{"compound": "Gd2GeO8W", "space_group": "I-4, no. 82", "method": "DFT (r2SCAN)", "maximum on-site magnetic moment [μB]": 6.89, "magnetization [T]": 0.00, "energy of the lowest non-ferromagnetic order relative to the ferromagnetic state [meV per magnetic atom]": -1}
{"compound": "BaNbO6Ta", "space_group": "P312, no. 149", "method": "DFT (r2SCAN)", "bulk elastic modulus [GPa]": 95}
{"compound": "CaCs2F6Mg", "space_group": "Fm-3m, no. 225", "method": "DFT (r2SCAN)", "magnetic moment per atom [μB per atom]": 0.0}
{"compound": "monoclinic lanthanum borate", "method": "DFT (r2SCAN)", "magnetic moment per atom [μB per atom]": 0.0}
{"compound": "Ca4LaSbTe4", "space_group": "Cmcm", "method": "hybrid DFT (HSE06)", "theoretical direct band gap [eV]": 0.98}
{"compound": "Br2HSc", "space_group": "P63/mmc, no. 194", "method": "G0W0 with the Bethe-Salpeter equation (from r²SCAN)", "remark": "estimated for the indirect exciton, with the direct one at 4.04 eV", "theoretical optical band gap (G0W0-BSE) [eV]": 3.86}
{"compound": "CsIr(PO4)2", "space_group": "C2/m", "method": "r²SCAN linear response, mean field", "mean-field T_N from linear-response exchange constants [K]": 174}
{"compound": "CsBaAuC4", "space_group": "I4mm", "method": "hybrid DFT (HSE06)", "theoretical direct band gap [eV]": 3.17, "ρ [g/cm³]": 4.51, "energy relative to competing phases [meV atom⁻¹]": 436}
{"compound": "Ca2N2Zr", "space_group": "P-3m1, no. 164", "method": "r²SCAN+rVV10", "ΔHf [eV atom⁻¹]": -1.4}
{"compound": "TiNb4", "space_group": "I4/m", "method": "DFT (r2SCAN)", "B0 [GPa]": 159, "G [GPa]": 23, "E-modulus [GPa]": 67}
{"compound": "palladium diarsenide", "space_group": "Pnnm, no. 58", "system": "wavelength: 633, thickness: 10", "method": "r²SCAN, from the optical spectrum", "plasma frequency of the conduction electrons [eV]": 3.52}
{"compound": "beta-calcium", "method": "DFT-PBE", "ΔHf [eV atom⁻¹]": 0.0}